Computed values

Compound; Space group; Functional; Remark; Energy relative to the composition-weighted average of NaVO3 and LiVO3 in their C2/c forms [meV/atom]
ordered Na0.5Li0.5VO3; C2/c, No. 15; PBEsol; doubtful: the cell and its end members may not have kept one structure; -6.646
ordered Na0.75Li0.25VO3; C2, No. 5; MACE-MPA-0 (machine-learned potential); doubtful: the cell and its end members may not have kept one structure; 9.618